According to r²SCAN+rVV10, the noncentrosymmetric orthorhombic Pca2₁ polymorph of Hf0.5Zr0.5O2 (polar-phase (111) in-plane lattice, ε_∥ = -2%, this phase in its lowest-energy epitaxial orientation, single quasirandom Hf16Zr16O64 supercell) has a mean q_B(Hf) of 2.73 e, a mean q_B(Zr) of 2.69 e and a mean q_B(O) of -1.35 e.